thortveitite-type indium pyrosilicate, uniaxial [001] strain of +0.8% / GGA-PBEsol (remark: doubtful) / hole mass (harmonic mean over directions): 2.002 m_e